a film of P6_3/mmc rhenium(0001) on R3m germanium telluride (11-20) was studied in r2SCAN+rVV10 with HSE06 band edges (remark: this method failed a lab check: a barrier's change between two metals on one substrate), where its hole barrier height equals 0.25 eV.
a film of Pm-3m MgPd(100) on P-3m1 BaMg2Bi2(10-11) was studied in r2SCAN+rVV10 with HSE06 band edges (remark: this method failed a lab check: a barrier's change between two metals on one substrate), where its hole barrier height equals 0.07 eV.
C2/m CuAl(001) on Pa-3 PtAs2(100) was studied in r2SCAN+rVV10 with HSE06 band edges (remark: this method failed a lab check: a barrier's change between two metals on one substrate), where its hole barrier height equals 0.40 eV.
a film of Fd-3m LaPt2(111) on P-3m1 BaMg2Bi2(0001) was studied in r2SCAN+rVV10 with HSE06 band edges (remark: this method failed a lab check: a barrier's change between two metals on one substrate), where its hole barrier height equals -0.07 eV.
Fd-3m YIr2(111) on P-3m1 Ge2As2Te5(0001) was studied in r2SCAN+rVV10 with HSE06 band edges (remark: this method failed a lab check: a barrier's change between two metals on one substrate), where its hole barrier height equals 0.38 eV.